Within PBEsol, cubic WPdNi4 [#216] is found to have a density of states within about 0.2 eV of the Fermi level of 0.813 states/eV per atom, a shear modulus (Hill average) of 125.4 GPa, a Young's modulus (Hill average) of 325.3 GPa, an elastic constant C11 of 414.4 GPa, an elastic constant C12 of 194.0 GPa and an elastic constant C44 of 136.6 GPa. orthorhombic MoPt2 [#71] (+1.6% biaxial strain in the (100) plane) was studied in HSE06, where its density of states within about 0.2 eV of the Fermi level equals 0.496 states/eV per atom, its mean Fermi velocity equals 6.428 10⁵ m/s, its energy relative to the unstrained cell equals 13.95 meV/atom and its mean in-plane stress, positive in tension equals 9.255 GPa. Within r2SCAN+SOC, Ti2S [P-3m1] (on the lattice of Zr2S) is found to have a density of states within about 0.2 eV of the Fermi level of 0.623 states/eV per atom. tetragonal Ir3Pb2Al [#123] was studied in PBEsol, where its density of states within about 0.2 eV of the Fermi level equals 0.450 states/eV per atom. Within BEEF-vdW, tetragonal VIr2Rh [#123] is found to have a density of states within about 0.2 eV of the Fermi level of 0.579 states/eV per atom, a mean Fermi velocity of 4.690 10⁵ m/s, a shear modulus (Hill average) of 190.3 GPa, a Young's modulus (Hill average) of 467.4 GPa, an elastic constant C11 of 480.6 GPa and an elastic constant C12 of 184.1 GPa. Within PBEsol, tetragonal Ti2Ru3Al [#123] is found to have a density of states within about 0.2 eV of the Fermi level of 0.434 states/eV per atom, a Drude plasma energy (mean over directions) of 4.972 eV, a Drude plasma energy (in the basal plane) of 5.013 eV, a Drude plasma energy (along c) of 4.890 eV, a resistivity times mean free path, ρλ (mean over directions) of 11.67 10⁻¹⁶ Ω m² and a resistivity times mean free path, ρλ (in the basal plane) of 13.36 10⁻¹⁶ Ω m². cubic AgCuSi [#216] was studied in optB88-vdW, where its density of states within about 0.2 eV of the Fermi level equals 0.379 states/eV per atom and its mean Fermi velocity equals 10.78 10⁵ m/s. Within HSEsol+SOC, BaAsF [Cmcm] (-2% biaxial strain in the (001) plane) (remark: doubtful) is found to have a density of states within about 0.2 eV of the Fermi level of 0.147 states/eV per atom. orthorhombic AgNbSe3 [#63] was studied in TPSS, where its density of states within about 0.2 eV of the Fermi level equals 0.104 states/eV per atom. rhombohedral LaPdZn2 [#160] was studied in LDA, where its density of states within about 0.2 eV of the Fermi level equals 0.665 states/eV per atom and its mean Fermi velocity equals 4.148 10⁵ m/s. cubic MnNi2 [#227] was studied in HSE06 (remark: not the ground state), where its density of states within about 0.2 eV of the Fermi level equals 0.521 states/eV per atom, its spin polarisation near the Fermi level equals -57.14 %, its elastic constant C11 equals 126.7 GPa, its elastic constant C12 equals -20.88 GPa, its elastic constant C44 equals -11.94 GPa and its largest spin moment on one atom equals 4.327 μB. Sc2NiPd [P4/mmm] was studied in r²SCAN (remark: doubtful), where its density of states within about 0.2 eV of the Fermi level equals 0.574 states/eV per atom. cubic ScAu2Cd [#225] (on the lattice of CeAu2Cd) was studied in WC, where its density of states within about 0.2 eV of the Fermi level equals 0.621 states/eV per atom and its mean Fermi velocity equals 6.255 10⁵ m/s. cubic CrCu3 [#221] was studied in SCAN (remark: not the ground state), where its density of states within about 0.2 eV of the Fermi level equals 0.411 states/eV per atom, its mean Fermi velocity equals 5.404 10⁵ m/s, its spin polarisation near the Fermi level equals -16.79 % and its largest spin moment on one atom equals 3.744 μB. Within HISS, monoclinic Sr2N2H [#15] (remark: doubtful: the k-mesh, or the interpolation on it, may be too coarse) is found to have a density of states within about 0.2 eV of the Fermi level of 0.161 states/eV per atom. Within rev-vdW-DF2, orthorhombic IrGa2 [#71] is found to have a density of states within about 0.2 eV of the Fermi level of 0.261 states/eV per atom, a mean Fermi velocity of 6.636 10⁵ m/s, a Drude plasma energy (mean over directions) of 4.952 eV and a resistivity times mean free path, ρλ (mean over directions) of 15.77 10⁻¹⁶ Ω m². GeSnS2Te2 [P3m1] was studied in rVV10, where its density of states within about 0.2 eV of the Fermi level equals 0.526 states/eV per atom, its shear modulus (Hill average) equals 8.92 GPa, its Young's modulus (Hill average) equals 24.56 GPa, its elastic constant C11 equals 64.89 GPa, its elastic constant C12 equals 39.34 GPa and its elastic constant C13 equals 21.33 GPa. Within rev-vdW-DF2, InGaNSb [Pm] (on the lattice of InGaNAs) is found to have a density of states within about 0.2 eV of the Fermi level of 0.318 states/eV per atom. trigonal TaRu4CN4 [#156] (on the lattice of TaMo4CN4) was studied in mBEEF, where its density of states within about 0.2 eV of the Fermi level equals 0.759 states/eV per atom. Within PBEsol, tetragonal V8Rh [#139] (+2.4% uniaxial strain along [001]) is found to have a density of states within about 0.2 eV of the Fermi level of 1.071 states/eV per atom, an energy relative to the unstrained cell of 4.596 meV/atom and a uniaxial stress, positive in tension of 5.173 GPa. Within PBEsol, rhombohedral SrCaPtAl [#160] is found to have a density of states within about 0.2 eV of the Fermi level of 0.764 states/eV per atom, a mean Fermi velocity of 4.313 10⁵ m/s, a shear modulus (Hill average) of 7.88 GPa, a Young's modulus (Hill average) of 21.64 GPa, an elastic constant C11 of 59.23 GPa and an elastic constant C12 of 42.76 GPa. Within r2SCAN+rVV10, Hf2CoCuGe2 [P3m1] is found to have a density of states within about 0.2 eV of the Fermi level of 0.237 states/eV per atom. Within HSE06, rhombohedral Ti2WAl3 [#166] is found to have a density of states within about 0.2 eV of the Fermi level of 0.475 states/eV per atom. tetragonal YZn2Ga2 [#139] was studied in LDA (VWN), where its density of states within about 0.2 eV of the Fermi level equals 0.263 states/eV per atom.